Task: estimate the r2SCAN+rVV10 result for Li4P2Se6 (C2/m).
Answer: B_0 25 GPa

Q: What does r²SCAN give for monoclinic K₂Ti₃O₆ (P2₁/m, monoclinic)?
A: The magnetic moment per atom is 0.00 Bohr magnetons per atom.

Q: What does r²SCAN give for hexagonal Ti₄Nb₂HgB₁₀O₂ (P6̄m2, hexagonal)?
A: The enthalpy of formation is -1.22 eV per atom.

Q: What does r2SCAN+U give for a neutral O vacancy in monoclinic Na₂ZnNiO₄ (P2/c, monoclinic) (O-rich)?
A: The E_form is 1.70 eV.